{"formula": "hydroxylated (111) surface of bixbyite-type In2O3 with a bridging OH coverage of 3.4 nm⁻²", "case": "surface In atom (bonded to 5 O; 1.5 Å below the adsorbate-free surface's top heavy atom) beside the adsorbed product of the step O-H* + InMe3 → O-InMe2* + CH4, coverage 0.56 × 10¹⁴ cm⁻²", "xc": "PBEsol ΔSCF on r2SCAN+rVV10 geometries", "remark": "its lab check passed, but had no case like this; the product may have lower forms", "ΔE_B(In 3d5/2) relative to the substrate line [eV]": 0.48}
{"formula": "InP(110) (clean surface)", "case": "surface In atom (bonded to 3 P, and to N of the adsorbate; 0.4 Å below the adsorbate-free surface's top heavy atom; one of 2 alike) beside intact adsorbed Hf(NMe2)4, coverage 0.68 × 10¹⁴ cm⁻²", "xc": "HSE06 ΔSCF on r2SCAN+rVV10 geometries", "remark": "its lab check passed, but had no case like this", "ΔE_B(In 3d5/2) relative to the substrate line [eV]": -0.05}
{"formula": "amorphous InGaZnO4 with 6.9 OH per nm²", "case": "surface In atom (bonded to 4 O, and to O of the adsorbate; 0.7 Å below the adsorbate-free surface's top heavy atom) beside the adsorbed product of the step O-In(acac)2* + H2O → O-In(OH)(acac)* + Hacac (earlier: In(acac)3 binds at O-H and loses acac as Hacac), coverage 0.86 per nm²", "xc": "PBEsol ΔSCF on r2SCAN+rVV10 geometries", "remark": "its lab check passed, but had no case like this; one small patch, and a learned potential made the glass; the surface is metastable, as it has a lower form; the product may have lower forms", "ΔE_B(In 3d5/2) relative to the substrate line [eV]": 0.12}
{"formula": "hydroxylated m-HfO2(-111) surface with terminal OH, bridging OH and H2O coverages of 2.3, 2.3 and 2.3 nm⁻²", "case": "In atom (in C2H6In; bonded to 2 C, and to 2 O of the surface) of the adsorbed product of the step O-H* + InMe3 → O-InMe2* + CH4, coverage 0.76 × 10¹⁴ cm⁻²", "xc": "PBEsol ΔSCF on r2SCAN+rVV10 geometries", "remark": "not checked against measurements; the product may have lower forms", "In 3d5/2 binding energy shift relative to In bonded to 3 C in gas-phase trimethylindium [eV]": -1.12}
{"formula": "InAs(110) (clean surface)", "case": "surface In atom (bonded to 3 As, and to Cl of the adsorbate; 0.3 Å below the adsorbate-free surface's top heavy atom) beside the adsorbed product of the step HfCl4 → HfCl3* + Cl*, coverage 0.64 × 10¹⁴ cm⁻²", "xc": "PBEsol ΔSCF on r2SCAN+rVV10 geometries", "remark": "its lab check passed, but had no case like this; the product may have lower forms", "ΔE_B(In 3d5/2) relative to the substrate line [eV]": 0.09}
{"formula": "hydroxylated α-Al2O3(0001), with 15.3 bridging OH per nm²", "case": "In atom (in CH3In; bonded to C, and to 3 O of the surface) of the adsorbed product of the step O-H* + O-InMe2* → (O)2InMe* + CH4 (earlier: InMe3 binds at O-H and loses Me as CH4), coverage 0.73 per nm²", "xc": "r2SCAN ΔSCF on r2SCAN+rVV10 geometries", "remark": "not checked against measurements; the product may have lower forms", "In 3d5/2 binding energy shift relative to In bonded to 3 C in gas-phase trimethylindium [eV]": -1.92, "initial-state part of the In 3d5/2 binding-energy shift relative to In bonded to 3 C in gaseous InMe3 [eV]": -1.09, "In 3d5/2 final-state shift ΔE_fs, referenced to In bonded to 3 C in the free TMIn molecule [eV]": -0.83}